Computed values

Within a mean-field microkinetic model on RPBE//rev-vdW-DF2 (worse than guessing on published processes), thermal ALD of Ir on Ir(211) from Ir(MeCp)(cod), then H2O (doses: 10 Pa for 2 s then 100 Pa for 10 s, with 5 s purges, cod: 1,5-cyclooctadiene) (remark: this model missed its lab check; every site acts as a step edge in the model; the precursor already loosens a ligand as it lands; the model has no sink for the precursor's carbon, so any that stays limits growth; no growth of Ir, with solid C favoured; that may be false, as this functional puts deposition too far uphill) is found to have a net growth per cycle (GPC) of Ir at 100 °C of 0.00 atoms/nm².